HSE06-D3(BJ)//r2SCAN+rVV10 gives the reaction Hf(CH3CN)* + 4 Cl* → Hf vacancy + HfCl4(CH3CN)(g) at a top Hf atom (originally bonded to 4 O and 3 Cl) on chlorinated monoclinic HfO2(-111), with 9.2 Cl per nm² (1.31 nm² cell) (remark: not checked against measurements; includes the strain of a crowded layer; may include a rearrangement of the surface) a desorption energy of the etching product of 2.29 eV. r2SCAN+rVV10//rev-vdW-DF2 predicts that *CH2C + *O → *CHC + *OH on Mo(321) (remark: not checked against measurements) has a reaction energy relative to isolated adsorbed species, without coadsorbate interactions of 0.05 eV. G0W0 from r2SCAN + r2SCAN relaxation energies gives a substitutional F impurity at the O site in α-quartz SiO2 (P3_221) (remark: the host's gap may be too narrow; the carriers probably lie mostly on the host's atoms; not converged with the cell's size; not checked against measurements) a trap level E_t − E_v (+/-) of 6.47 eV. HSE06 ΔSCF on r2SCAN+rVV10 geometries gives a C atom (bonded to 3 H and Si; one of 3 alike) of intact adsorbed SiMe3(OH) on bare Si(100) p(2×2) surface with tilted dimers (coverage = 0.85/nm2) (remark: its lab check passed, but had no case like this; at best metastable, as a reacted form is lower) a binding energy E_b of the carbon 1s level with respect to the vacuum level of the surface without adsorbates (calibrated to one measured line) of 289.78 eV. PBE0-D3(BJ)//ωB97X-D3(BJ) gives gaseous GaCl2(NSi2H6) (name: dichloro(disilylamido)gallium) a vertical ionization energy of 9.78 eV. r²SCAN predicts that interfacial O in the Cu(111)/Ti-TiN(111) coincidence interface (Ti-terminated TiN) (one solute per 0.66 nm² of interface, lattice-matched at 4:3 surface cells with a 30° twist, mismatch strain of -2.4% and -2.4% taken up by TiN) (remark: this method missed its lab check; an idealized interface, with no sites tried inside the TiN; the conductor would break within itself first) has a Δ(2γ_int) per solute atom in the Rice-Wang model, solute on the TiN fracture surface (negative = embrittling) of -2.53 eV and a change in work of separation per unit area, solute on the TiN fracture surface of -0.61 J/m^2. r²SCAN predicts that a substitutional F impurity at the O site complexed with an interstitial H atom in bixbyite Y2O3 (minimum-energy configuration at every charge state) (remark: not checked against measurements) has a relaxation volume of the defect with charge 0 of 3.8 Å3, a lowest (most negative or least positive) strain derivative of the formation energy among defect orientations, (001) biaxial tension, q = 0 of -41 meV/%, a largest (most positive or least negative) strain derivative of the formation energy among defect orientations, (001) biaxial tension, q = 0 of -27 meV/%, a rate of change of the formation energy with uniaxial-stress tensile strain along [110], q = 0, lowest value over orientations of -25 meV/% and a highest slope of formation energy vs. tensile strain among defect orientations, uniaxial stress along [110], charge 0 of -5 meV/%. RPBE gives a W adatom on Ta(110) (remark: the same calculation in r2SCAN+rVV10 missed its lab check on metal adatoms) an adatom adsorption energy, E_ads = E(slab+atom) − E(slab) − E(atom) of -6.113 eV. DD-PBE0 on HSE06 geometries gives a substitutional Mg impurity at the Zn site complexed with a Zn-site vacancy in zincite (ZnO) (charge -1, spin 1/2, about Cs symmetry, nucleus: Zn with 4 O at 1.96 to 1.99 Å, 4.81 Å from the atom with the most spin, mean of 2 alike) (remark: the sign means little, as η is near 1) a ⁶⁷Zn electric quadrupole coupling e²qQ/h of -3.45 MHz. harmonic transition-state theory on RPBE//rev-vdW-DF2 predicts that Ir(CF3C(O)CC(CF3)O)* → Ir* + CF3C(O)CC(CF3)O* on Ir(111) has a log10 of the forward rate constant in s⁻¹ at 200 °C of 4.0, a log10 of the forward rate constant in s⁻¹ at 300 °C of 5.7, a log10 of the forward rate constant in s⁻¹ at 400 °C of 6.8 and a log10 of the reverse rate constant in s⁻¹ at 300 °C, per site at unit coverages of 6.5. optB88-vdW//r2SCAN+rVV10 gives the reaction Ru(chd)(CO)3 → C9H7O3Ru* + H* (by C-H scission; Ru(chd)(CO)3 = tricarbonyl(1,3-cyclohexadiene)ruthenium) at a full inhibitor layer of bis(dimethylamino)dimethylsilane (bound by SiMe2(NMe2)2 → SiC6H17N2* + ½ H2; 1.9 per nm²) on bare ruthenium(0001) (cell footprint 1.57 nm²) (remark: not checked against measurements; no path to this product was searched; the inhibitors move aside, over an unknown barrier) a reaction energy before product desorption, relative to the separated reactants of -1.83 eV. ωB97M-V/C-PCM//B3LYP-D4 predicts that H3O⁺-assisted hydrolysis of Ge(OH)2F–OGe(OH)3 (a cluster mimicking GeO2) at the Ge–O bond in water (3 added explicit waters, c(etchant) = 1 mol/L, along the associative path) (remark: this method missed its lab check; probably too high, as the hydronium must stay beside the bond) has an activation free energy at 25 °C (largest rise from the reactants or any earlier minimum) of 61.0 kJ mol⁻¹ and a common logarithm of the transition-state theory (TST) rate per bond per second in 1 molar etchant at 25 °C of 2.1. HSE06 on r2SCAN geometries predicts that an O atom (bonded to 1 In, 1 Ga and 1 Zn; 3.11 Å from the defect) at an O vacancy holding two H (charge 0; as two H on metals; the missing O was bonded to 1 In and 2 Ga; nearest metals Ga at 1.6 Å, In at 2.2 Å, Ga at 2.5 Å, Zn at 2.9 Å and Ga at 3.6 Å) in amorphous InGaZnO4 of low density (5.53 g/cm³) (remark: such values missed their lab check; a learned potential made the glass) has a ¹⁷O quadrupolar coupling constant C_Q of -4.40 MHz. transition-state theory on rev-vdW-DF2//r2SCAN+rVV10 predicts that the reaction BH2* → BH* + H* (decomposition of an adsorbed fragment; the group's H moves to a surface Ge atom that is three or more bonds from its site, and its B atom bonds to a surface Ge atom that is bonded to its site) at the two atoms of one dimer (Ge-BH2 and Ge-H) on otherwise clean Si(001)-2×1, with its top layer of Ge (2.36 nm² cell) (remark: r2SCAN+rVV10 missed its lab check on barriers; the surface rearranged as it relaxed) has a log10 k (k in s⁻¹) at 400 °C of 1.6, a log10 k (k in s⁻¹) at 600 °C of 4.2, a log10 k (k in s⁻¹) at 800 °C of 5.9 and a log10 k (k in s⁻¹) at 1000 °C of 7.0. r2SCAN + T-matrix and Boltzmann transport predicts that S on Ge's site in diamond-cubic Ge (Fd-3m) (neutral, 1e20 defects/cm³) (remark: this method missed its lab check; rough, as its electronic state depends on the k-points; sensitive to a small gap between the defect's levels) has a thermal conductivity (lattice part, 200 K) of 43.5 W/mK, a thermal conductivity (lattice part, 400 K) of 26.2 W/mK and a thermal conductivity (lattice part, 600 K) of 18.9 W/mK. PBEsol on r2SCAN+rVV10 geometries predicts that the perovskite compound SrTiO3 ((001) film at +1% biaxial strain, space group Ima2, pseudocubic axes a ≤ b) (remark: not checked against measurements) has a ⟨Z*_aa⟩ of Sr of 2.57 e, a mean Born effective charge Z*_bb of Sr of 2.57 e, a mean strontium Born dynamical charge along c of 2.52 e, a ⟨Z*_aa⟩ of Ti of 6.64 e, a mean Born effective charge Z*_bb of Ti of 6.64 e and a mean titanium Born dynamical charge along c of 7.20 e. r2SCAN ΔSCF on r2SCAN+rVV10 geometries gives an F atom (in a molecule with no bond to the surface; bonded to S; F-S 1.57 Å) of intact adsorbed SF4 on a-Al2O3 with OH coverage of 7.2 nm⁻² (coverage = 0.90/nm2) (remark: its lab check passed, but had no case like this; one small patch, and a learned potential made the glass; the surface is metastable, as it has a lower form; partly dissociated, with a bond stretched by over 18%; at best metastable, as a reacted form is lower; less sure, as electrons probably drifted into a level that the hole pulls down) a binding energy E_b of the fluorine 1s level with respect to the vacuum level of the surface without adsorbates (calibrated to one measured line) of 694.00 eV. r2SCAN with semicore states predicts that a Ga atom (bonded to 4 O at 1.80 to 1.87 Å) in a-InGaZnO (In:Ga:Zn = 3:1:2) (melt-quench model no. 3, without defects) (remark: such values missed their lab check; a learned potential made the glass) has a NQCC C_Q for Ga-71 of 10.4 MHz. ωB97X-D3(BJ) gives the gas-phase ligand exchange Cu(iPr-amd) + AlH(CH3)2 → CuH + Al(iPr-amd)(CH3)2 (iPr-amd: N,N'-diisopropylacetamidinate) a R_Cu–N (reacting bond in reactant 1) of 2.02 Å, a Mayer bond order in reactant 1 of the Cu–N bond involved in the reaction of 0.97, a q_Hirshfeld(Cu) in the first reactant of 0.36 e, an Al–H interatomic distance for the bond undergoing reaction in the second reactant of 1.59 Å, a second-reactant Mayer bond order for the Al–H bond that undergoes reaction of 0.94 and a Hirshfeld atomic charge q(Al) in the second reactant of 0.55 e. r2SCAN with spin–orbit coupling predicts that calcium palladium oxide (CaPd3O4) (Pm-3n) (crystal structure from r2SCAN) (remark: it has a gap, or nearly one, in some functional, so may be no metal) has a specific Sharvin conductance, (001) plane of 0.0552 ×10¹⁵ S/m², a specific Sharvin conductance, (110) plane of 0.0551 ×10¹⁵ S/m² and a specific Sharvin conductance, (111) plane of 0.0557 ×10¹⁵ S/m². PBEsol on r2SCAN+rVV10 geometries predicts that a polar o-phase (Pca21) ZrO2 (011) film with 8 layers of metal ions and vacuum on both sides (top and bottom surfaces each with 1 adsorbed HF per 38 Å² cell, polar direction c) (remark: not checked against measurements; includes the effect of the field from its faces' net charge; it may have no barrier to the lower form; only metastable) has a slab energy in excess of the bulk crystal and free HF at 0 K, divided by the total area of both surfaces of 0.595 J/m^2 and a relative energy ΔE taking the bulk m-phase (P21/c) and isolated HF at 0 K as zero of 227.9 meV per cation. PBEsol gives adsorbed atomic H on the (111) surface of Pt (Fm-3m) (unreconstructed, with the B step (close-packed, with a triangular microfacet), on the vicinal (332) surface with terraces 12.8 Å wide, one H per 8.3 Å of step, with H at the step, bonded to 1 Pt of the step's edge and 2 Pt of the step's foot) a vertical distance above the unrelaxed step edge of -0.86 Å, a lateral distance from the unrelaxed step edge (positive towards the lower terrace) of 1.38 Å and a minimum H-Pt distance of 1.81 Å. ωB97M-V//ωB97X-D3(BJ) gives the gas-phase dissociation RhCl(CO)3⁺ → Rh(CO)3 + Cl⁺ (remark: not checked against measurements) a D(0 K) of 7.76 eV. B3LYP-D4/C-PCM gives the intermediate in the aqueous cleavage of the Zn-O bond of Zn(OH)(H2O)2-OZn(OH)(H2O)2 (a cluster model of an oxide of In, Ga, Zn or Sn, such as IGZO or ITO) by H3PO4 (3 further explicit waters, etchant at 1 mol/L, a path on which the metal first binds the new group; at this point: with the bond whole and a new group other than water on the metal) a length of the Zn–O bond to the leaving group of 2.001 Å.